Relaxed structures from a DFT study of the etch step (*Ge)2(*GeH)Ge(SH) + HBr(g) → (*Ge)(*GeH)GeBr(SH) + *GeH (HBr breaking the Ge-Ge back bond) on Ge(100)-(2×1), with one SH and one H on each dimer, and every SH on the same side of the row

They can include metastable forms and reference structures, such as a clean host or a free molecule. Learned potentials proposed many of the starting structures, and made any amorphous part.

A slab (BrGe56H25S4), relaxed in r2SCAN+rVV10 with the first 32 atoms held:
86
Lattice="11.3135 0 0 0 11.3135 0 0 0 27.5" pbc="T T F"
H 3.677 0.849 6.008
H 9.332 0.846 6.002
H 4.809 1.98 6.006
H 10.468 1.982 6.001
H 0.847 3.673 6.001
H 6.505 3.678 6.008
H 1.982 4.81 6.002
H 7.637 4.81 6.006
H 3.674 6.501 6
H 9.333 6.506 6.008
H 4.812 7.637 6.001
H 10.465 7.64 6.005
H 0.85 9.334 6.009
H 6.503 9.33 6.001
H 1.98 10.467 6.006
H 7.641 10.466 6
Ge 2.828 0 6.938
Ge 8.485 0 6.938
Ge 0 2.828 6.938
Ge 5.657 2.828 6.938
Ge 2.828 5.657 6.938
Ge 8.485 5.657 6.938
Ge 0 8.485 6.938
Ge 5.657 8.485 6.938
Ge 1.414 1.414 8.353
Ge 7.071 1.414 8.353
Ge 4.243 4.243 8.353
Ge 9.899 4.243 8.353
Ge 1.414 7.071 8.353
Ge 7.071 7.071 8.353
Ge 4.243 9.899 8.353
Ge 9.899 9.899 8.353
Ge 11.294 0.019 9.76
Ge 8.505 2.808 9.757
Ge 2.807 2.853 9.76
Ge 0.024 5.635 9.757
Ge 5.631 5.678 9.76
Ge 2.848 8.464 9.76
Ge 8.466 8.506 9.759
Ge 5.676 11.294 9.757
Ge 4.244 1.42 11.088
Ge 7.066 4.241 11.085
Ge 9.905 7.07 11.085
Ge 1.415 9.898 11.093
Ge 9.902 1.416 11.246
Ge 7.066 9.896 11.246
Ge 1.421 4.25 11.256
Ge 4.234 7.065 11.255
Ge 8.485 5.654 12.441
Ge 2.837 0.002 12.453
Ge 5.662 2.825 12.462
Ge 0.019 8.465 12.459
Ge 8.483 0.001 12.693
Ge 11.312 2.842 12.702
Ge 2.824 5.662 12.738
Ge 5.645 8.484 12.702
Ge 1.486 1.346 13.995
Ge 7.005 1.481 14.004
Ge 4.326 4.165 14.027
Ge 9.827 4.332 13.996
Ge 7.137 6.991 13.986
Ge 9.97 9.816 13.968
Ge 4.163 9.974 14.007
Ge 1.331 7.145 14.059
Ge 8.996 7.969 15.24
Ge 0.517 10.786 15.233
Ge 5.16 0.497 15.266
Ge 3.386 2.264 15.258
Ge 7.996 3.328 15.253
Ge 6.234 5.097 15.264
Ge 10.758 6.183 15.289
Ge 2.308 9.026 15.29
H 5.505 0.147 16.718
H 8.351 2.982 16.706
H 11.065 5.795 16.738
H 2.686 8.72 16.743
S 11.214 0.278 17.239
S 8.403 8.735 17.26
S 2.99 2.779 17.433
H 4.819 6.208 17.354
S 5.928 5.447 17.46
H 1.891 2.003 17.556
H 7.728 7.616 17.598
H 10.917 10.399 17.791
H 2.393 4.751 17.874
Br 2.204 6.135 18.347

A slab (BrGe56H25S4), relaxed in r2SCAN+rVV10 with the first 32 atoms held:
86
Lattice="11.3135 0 0 0 11.3135 0 0 0 27.5" pbc="T T F"
H 3.677 0.849 6.008
H 9.332 0.846 6.002
H 4.809 1.98 6.006
H 10.468 1.982 6.001
H 0.847 3.673 6.001
H 6.505 3.678 6.008
H 1.982 4.81 6.002
H 7.637 4.81 6.006
H 3.674 6.501 6
H 9.333 6.506 6.008
H 4.812 7.637 6.001
H 10.465 7.64 6.005
H 0.85 9.334 6.009
H 6.503 9.33 6.001
H 1.98 10.467 6.006
H 7.641 10.466 6
Ge 2.828 0 6.938
Ge 8.485 0 6.938
Ge 0 2.828 6.938
Ge 5.657 2.828 6.938
Ge 2.828 5.657 6.938
Ge 8.485 5.657 6.938
Ge 0 8.485 6.938
Ge 5.657 8.485 6.938
Ge 1.414 1.414 8.353
Ge 7.071 1.414 8.353
Ge 4.243 4.243 8.353
Ge 9.899 4.243 8.353
Ge 1.414 7.071 8.353
Ge 7.071 7.071 8.353
Ge 4.243 9.899 8.353
Ge 9.899 9.899 8.353
Ge 11.293 0.02 9.761
Ge 8.507 2.807 9.756
Ge 2.808 2.852 9.76
Ge 0.023 5.634 9.759
Ge 5.63 5.68 9.76
Ge 2.847 8.467 9.758
Ge 8.465 8.505 9.759
Ge 5.676 11.294 9.759
Ge 4.241 1.417 11.091
Ge 7.067 4.24 11.081
Ge 9.905 7.071 11.087
Ge 1.415 9.899 11.094
Ge 9.902 1.417 11.25
Ge 7.067 9.896 11.247
Ge 1.42 4.247 11.256
Ge 4.232 7.071 11.253
Ge 8.486 5.65 12.439
Ge 2.834 0 12.46
Ge 5.662 2.825 12.457
Ge 0.017 8.469 12.461
Ge 0.003 2.835 12.708
Ge 2.819 5.668 12.729
Ge 5.642 8.489 12.705
Ge 8.482 11.312 12.696
Ge 1.486 1.339 14.008
Ge 6.994 1.473 14.004
Ge 4.323 4.174 14.009
Ge 9.831 4.333 13.997
Ge 7.135 6.989 13.978
Ge 9.977 9.823 13.975
Ge 4.157 9.972 14.017
Ge 1.33 7.148 14.056
Ge 7.997 3.319 15.243
Ge 8.988 7.973 15.231
Ge 5.146 0.505 15.276
Ge 3.379 2.284 15.252
Ge 6.235 5.088 15.251
Ge 10.757 6.188 15.292
Ge 2.304 9.02 15.298
Ge 0.518 10.784 15.259
H 5.503 0.158 16.727
H 8.335 2.991 16.707
H 11.068 5.796 16.739
H 2.686 8.694 16.744
S 8.336 8.761 17.228
S 11.252 0.214 17.29
S 2.811 2.796 17.382
S 5.767 5.538 17.425
H 7.565 7.693 17.525
H 3.998 3.393 17.632
H 10.653 10.382 17.668
H 2.214 4.879 17.873
H 6.87 4.909 17.87
Br 2.102 6.189 18.501

A slab (BrGe56H25S4), relaxed in r2SCAN+rVV10 with the first 32 atoms held:
86
Lattice="11.3135 0 0 0 11.3135 0 0 0 27.5" pbc="T T F"
H 3.677 0.849 6.008
H 9.332 0.846 6.002
H 4.809 1.98 6.006
H 10.468 1.982 6.001
H 0.847 3.673 6.001
H 6.505 3.678 6.008
H 1.982 4.81 6.002
H 7.637 4.81 6.006
H 3.674 6.501 6
H 9.333 6.506 6.008
H 4.812 7.637 6.001
H 10.465 7.64 6.005
H 0.85 9.334 6.009
H 6.503 9.33 6.001
H 1.98 10.467 6.006
H 7.641 10.466 6
Ge 2.828 0 6.938
Ge 8.485 0 6.938
Ge 0 2.828 6.938
Ge 5.657 2.828 6.938
Ge 2.828 5.657 6.938
Ge 8.485 5.657 6.938
Ge 0 8.485 6.938
Ge 5.657 8.485 6.938
Ge 1.414 1.414 8.353
Ge 7.071 1.414 8.353
Ge 4.243 4.243 8.353
Ge 9.899 4.243 8.353
Ge 1.414 7.071 8.353
Ge 7.071 7.071 8.353
Ge 4.243 9.899 8.353
Ge 9.899 9.899 8.353
Ge 11.294 0.019 9.76
Ge 8.507 2.807 9.757
Ge 2.808 2.852 9.759
Ge 0.023 5.635 9.758
Ge 5.631 5.679 9.759
Ge 2.847 8.466 9.758
Ge 8.466 8.505 9.758
Ge 5.676 11.293 9.758
Ge 4.242 1.418 11.088
Ge 7.067 4.241 11.082
Ge 9.905 7.071 11.086
Ge 1.415 9.898 11.094
Ge 9.903 1.416 11.248
Ge 7.067 9.895 11.245
Ge 1.422 4.248 11.255
Ge 4.233 7.07 11.253
Ge 8.485 5.652 12.439
Ge 2.834 0.002 12.456
Ge 5.661 2.825 12.457
Ge 0.017 8.468 12.462
Ge 8.482 -0.001 12.693
Ge 0.003 2.838 12.705
Ge 2.82 5.669 12.73
Ge 5.645 8.486 12.702
Ge 1.484 1.339 14.005
Ge 7.001 1.479 14
Ge 4.323 4.172 14.013
Ge 9.829 4.331 13.992
Ge 7.137 6.99 13.983
Ge 9.974 9.823 13.974
Ge 4.159 9.972 14.009
Ge 1.332 7.148 14.059
Ge 3.387 2.271 15.244
Ge 8 3.322 15.245
Ge 8.994 7.97 15.233
Ge 5.157 0.499 15.266
Ge 6.237 5.086 15.252
Ge 10.757 6.183 15.288
Ge 2.302 9.028 15.291
Ge 0.513 10.788 15.256
H 5.501 0.163 16.723
H 8.346 2.983 16.702
H 11.054 5.793 16.738
H 2.688 8.722 16.741
S 8.374 8.741 17.245
S 11.247 0.212 17.288
S 2.854 2.729 17.404
H 4.838 6.154 17.388
S 5.953 5.399 17.462
H 7.767 7.594 17.619
H 10.613 10.39 17.644
H 4.089 3.195 17.689
H 2.367 4.732 17.764
Br 2.25 6.126 18.251

A slab (BrGe56H25S4), relaxed in r2SCAN+rVV10 with the first 32 atoms held:
86
Lattice="11.3135 0 0 0 11.3135 0 0 0 27.5" pbc="T T F"
H 3.677 0.849 6.008
H 9.332 0.846 6.002
H 4.809 1.98 6.006
H 10.468 1.982 6.001
H 0.847 3.673 6.001
H 6.505 3.678 6.008
H 1.982 4.81 6.002
H 7.637 4.81 6.006
H 3.674 6.501 6
H 9.333 6.506 6.008
H 4.812 7.637 6.001
H 10.465 7.64 6.005
H 0.85 9.334 6.009
H 6.503 9.33 6.001
H 1.98 10.467 6.006
H 7.641 10.466 6
Ge 2.828 0 6.938
Ge 8.485 0 6.938
Ge 0 2.828 6.938
Ge 5.657 2.828 6.938
Ge 2.828 5.657 6.938
Ge 8.485 5.657 6.938
Ge 0 8.485 6.938
Ge 5.657 8.485 6.938
Ge 1.414 1.414 8.353
Ge 7.071 1.414 8.353
Ge 4.243 4.243 8.353
Ge 9.899 4.243 8.353
Ge 1.414 7.071 8.353
Ge 7.071 7.071 8.353
Ge 4.243 9.899 8.353
Ge 9.899 9.899 8.353
Ge 5.666 0.009 9.748
Ge 11.282 0.025 9.761
Ge 8.492 2.81 9.759
Ge 2.816 2.851 9.771
Ge 0.045 5.626 9.762
Ge 5.631 5.673 9.768
Ge 2.851 8.447 9.752
Ge 8.467 8.507 9.755
Ge 4.254 1.437 11.121
Ge 7.055 4.231 11.108
Ge 9.915 7.061 11.067
Ge 1.411 9.883 11.058
Ge 7.068 9.941 11.203
Ge 9.877 1.424 11.253
Ge 1.449 4.246 11.287
Ge 4.244 7.067 11.266
Ge 8.493 5.657 12.422
Ge 0.021 8.459 12.436
Ge 2.822 11.287 12.413
Ge 5.69 2.816 12.543
Ge 5.642 8.568 12.634
Ge 11.288 2.843 12.698
Ge 8.463 11.311 12.713
Ge 2.868 5.658 12.801
Ge 7.162 7.102 13.841
Ge 1.409 1.261 13.912
Ge 9.813 4.353 14.006
Ge 1.326 7.147 14.044
Ge 9.955 9.785 13.95
Ge 4.145 9.985 13.991
Ge 6.985 1.438 14.105
Ge 4.31 4.068 14.139
H 6.217 6.111 14.528
Ge 3.193 2.204 15.234
Ge 8.975 7.963 15.24
Ge 0.486 10.747 15.227
Ge 10.76 6.197 15.297
Ge 2.297 9.014 15.271
Ge 5.059 0.484 15.35
Ge 8.13 3.225 15.356
Ge 5.983 4.327 16.037
H 8.717 2.723 16.683
H 11.097 5.825 16.748
H 2.667 8.679 16.723
H 5.379 11.277 16.751
H 2.749 4.246 16.987
S 2.207 3.019 17.111
S 11.272 0.244 17.244
Br 5.588 6.367 17.201
S 8.483 8.871 17.225
S 5.816 2.853 17.727
H 7.862 7.782 17.716
H 10.727 10.403 17.678
H 4.494 2.996 17.981

A slab (BrGe56H25S4), relaxed in r2SCAN+rVV10 with the first 32 atoms held:
86
Lattice="11.3135 0 0 0 11.3135 0 0 0 27.5" pbc="T T F"
H 3.677 0.849 6.008
H 9.332 0.846 6.002
H 4.809 1.98 6.006
H 10.468 1.982 6.001
H 0.847 3.673 6.001
H 6.505 3.678 6.008
H 1.982 4.81 6.002
H 7.637 4.81 6.006
H 3.674 6.501 6
H 9.333 6.506 6.008
H 4.812 7.637 6.001
H 10.465 7.64 6.005
H 0.85 9.334 6.009
H 6.503 9.33 6.001
H 1.98 10.467 6.006
H 7.641 10.466 6
Ge 2.828 0 6.938
Ge 8.485 0 6.938
Ge 0 2.828 6.938
Ge 5.657 2.828 6.938
Ge 2.828 5.657 6.938
Ge 8.485 5.657 6.938
Ge 0 8.485 6.938
Ge 5.657 8.485 6.938
Ge 1.414 1.414 8.353
Ge 7.071 1.414 8.353
Ge 4.243 4.243 8.353
Ge 9.899 4.243 8.353
Ge 1.414 7.071 8.353
Ge 7.071 7.071 8.353
Ge 4.243 9.899 8.353
Ge 9.899 9.899 8.353
Ge 11.29 0.031 9.76
Ge 2.806 2.847 9.755
Ge 8.504 2.822 9.759
Ge 11.304 5.648 9.751
Ge 5.639 5.683 9.766
Ge 2.867 8.462 9.751
Ge 8.463 8.497 9.771
Ge 5.688 11.269 9.761
Ge 4.254 1.399 11.065
Ge 7.081 4.26 11.105
Ge 9.875 7.06 11.127
Ge 1.434 9.903 11.057
Ge 9.891 1.435 11.25
Ge 1.373 4.244 11.206
Ge 4.247 7.071 11.267
Ge 7.065 9.863 11.285
Ge 5.657 2.822 12.421
Ge 0.027 8.498 12.417
Ge 2.86 11.291 12.433
Ge 8.481 5.632 12.546
Ge 2.753 5.668 12.637
Ge 8.469 0.025 12.691
Ge 0.007 2.841 12.713
Ge 5.654 8.447 12.803
Ge 4.215 4.146 13.85
Ge 1.538 1.351 13.948
Ge 10.05 9.911 13.915
Ge 6.963 1.502 13.999
Ge 1.349 7.183 13.991
Ge 4.169 9.991 14.045
Ge 9.871 4.327 14.087
Ge 7.24 7.017 14.152
H 5.215 5.09 14.534
Ge 3.348 2.336 15.249
Ge 9.129 8.112 15.235
Ge 0.564 10.845 15.241
Ge 5.121 0.556 15.296
Ge 10.845 6.249 15.316
Ge 2.3 9.033 15.282
Ge 8.1 3.176 15.357
Ge 6.992 5.324 16.037
H 5.5 0.214 16.742
H 8.607 2.584 16.678
H 11.287 5.906 16.743
H 2.64 8.646 16.727
S 8.458 9.149 17.109
S 2.456 2.813 17.236
Br 4.966 5.637 17.237
S 11.295 0.272 17.261
H 10.418 10.576 17.473
H 3.501 3.559 17.645
S 8.402 5.622 17.826
H 8.315 7.993 17.8
H 7.386 5.892 18.663

A slab (BrGe56H25S4), relaxed in r2SCAN+rVV10 with the first 32 atoms held:
86
Lattice="11.3135 0 0 0 11.3135 0 0 0 27.5" pbc="T T F"
H 3.677 0.849 6.008
H 9.332 0.846 6.002
H 4.809 1.98 6.006
H 10.468 1.982 6.001
H 0.847 3.673 6.001
H 6.505 3.678 6.008
H 1.982 4.81 6.002
H 7.637 4.81 6.006
H 3.674 6.501 6
H 9.333 6.506 6.008
H 4.812 7.637 6.001
H 10.465 7.64 6.005
H 0.85 9.334 6.009
H 6.503 9.33 6.001
H 1.98 10.467 6.006
H 7.641 10.466 6
Ge 2.828 0 6.938
Ge 8.485 0 6.938
Ge 0 2.828 6.938
Ge 5.657 2.828 6.938
Ge 2.828 5.657 6.938
Ge 8.485 5.657 6.938
Ge 0 8.485 6.938
Ge 5.657 8.485 6.938
Ge 1.414 1.414 8.353
Ge 7.071 1.414 8.353
Ge 4.243 4.243 8.353
Ge 9.899 4.243 8.353
Ge 1.414 7.071 8.353
Ge 7.071 7.071 8.353
Ge 4.243 9.899 8.353
Ge 9.899 9.899 8.353
Ge 11.29 0.03 9.76
Ge 2.806 2.846 9.755
Ge 8.504 2.822 9.759
Ge 11.304 5.649 9.751
Ge 5.639 5.683 9.766
Ge 2.866 8.462 9.752
Ge 8.463 8.498 9.772
Ge 5.689 11.267 9.759
Ge 4.253 1.395 11.062
Ge 7.08 4.26 11.105
Ge 9.876 7.06 11.127
Ge 1.433 9.903 11.06
Ge 1.372 4.244 11.208
Ge 9.891 1.434 11.251
Ge 4.249 7.072 11.266
Ge 7.065 9.864 11.287
Ge 5.658 2.815 12.415
Ge 0.026 8.498 12.42
Ge 2.859 11.292 12.436
Ge 8.478 5.637 12.545
Ge 2.756 5.667 12.635
Ge 8.471 0.024 12.695
Ge 0.005 2.841 12.715
Ge 5.654 8.449 12.804
Ge 4.218 4.141 13.841
Ge 10.05 9.909 13.923
Ge 1.539 1.354 13.952
Ge 6.961 1.499 14.001
Ge 1.356 7.185 13.99
Ge 4.169 9.992 14.047
Ge 9.864 4.327 14.083
Ge 7.238 7.02 14.154
H 5.234 5.08 14.506
Ge 9.125 8.111 15.244
Ge 0.565 10.847 15.243
Ge 5.12 0.556 15.3
Ge 3.352 2.34 15.252
Ge 10.843 6.252 15.3
Ge 2.301 9.034 15.286
Ge 8.082 3.19 15.355
Ge 6.952 5.333 16.033
H 5.502 0.212 16.745
H 8.587 2.613 16.685
H 11.285 5.909 16.731
H 2.64 8.646 16.731
S 8.491 9.13 17.135
S 2.479 2.836 17.243
Br 4.906 5.747 17.164
S 11.302 0.29 17.259
H 9.301 5.171 17.502
H 10.458 10.573 17.505
H 3.506 3.626 17.614
H 8.268 7.973 17.807
S 8.121 5.627 17.962

A slab (BrGe56H25S4), relaxed in r2SCAN+rVV10 with the first 32 atoms held:
86
Lattice="11.3135 0 0 0 11.3135 0 0 0 27.5" pbc="T T F"
H 3.677 0.849 6.008
H 9.332 0.846 6.002
H 4.809 1.98 6.006
H 10.468 1.982 6.001
H 0.847 3.673 6.001
H 6.505 3.678 6.008
H 1.982 4.81 6.002
H 7.637 4.81 6.006
H 3.674 6.502 6
H 9.333 6.506 6.008
H 4.812 7.638 6.001
H 10.465 7.64 6.005
H 0.85 9.334 6.009
H 6.503 9.33 6.001
H 1.98 10.467 6.006
H 7.641 10.466 6
Ge 2.828 0 6.938
Ge 8.485 0 6.938
Ge 0 2.828 6.938
Ge 5.657 2.828 6.938
Ge 2.828 5.657 6.938
Ge 8.485 5.657 6.938
Ge 0 8.485 6.938
Ge 5.657 8.485 6.938
Ge 1.414 1.414 8.353
Ge 7.071 1.414 8.353
Ge 4.243 4.243 8.353
Ge 9.899 4.243 8.353
Ge 1.414 7.071 8.353
Ge 7.071 7.071 8.353
Ge 4.243 9.899 8.353
Ge 9.899 9.899 8.353
Ge 11.305 5.648 9.749
Ge 11.289 0.032 9.76
Ge 2.807 2.846 9.755
Ge 8.503 2.821 9.759
Ge 5.641 5.683 9.767
Ge 2.867 8.462 9.751
Ge 8.462 8.497 9.771
Ge 5.688 11.27 9.762
Ge 4.256 1.402 11.068
Ge 7.082 4.259 11.107
Ge 9.878 7.06 11.123
Ge 1.435 9.905 11.054
Ge 1.371 4.242 11.206
Ge 9.889 1.434 11.252
Ge 4.247 7.069 11.265
Ge 7.065 9.863 11.285
Ge 5.659 2.824 12.427
Ge 0.027 8.5 12.41
Ge 2.861 11.291 12.432
Ge 8.494 5.625 12.542
Ge 2.75 5.668 12.632
Ge 8.466 0.025 12.694
Ge 0.004 2.841 12.716
Ge 5.652 8.449 12.799
Ge 1.537 1.35 13.946
Ge 4.209 4.149 13.85
Ge 10.054 9.912 13.913
Ge 6.965 1.502 14.006
Ge 1.346 7.186 13.979
Ge 4.17 9.992 14.045
Ge 9.876 4.326 14.099
Ge 7.25 7.021 14.133
H 5.196 5.098 14.545
Ge 3.346 2.335 15.247
Ge 9.124 8.119 15.234
Ge 0.568 10.841 15.24
Ge 5.119 0.557 15.297
Ge 10.856 6.249 15.321
Ge 2.302 9.027 15.276
Ge 8.094 3.184 15.364
Ge 6.99 5.338 16.004
H 5.492 0.215 16.745
H 8.586 2.6 16.695
H 0.026 5.923 16.736
H 2.64 8.636 16.721
S 8.386 9.207 17.058
S 2.439 2.814 17.227
S 11.294 0.257 17.265
Br 5.001 5.594 17.271
H 10.43 10.552 17.484
H 3.48 3.56 17.643
S 8.464 5.717 17.722
H 8.024 8.103 17.749
H 7.721 4.955 18.545
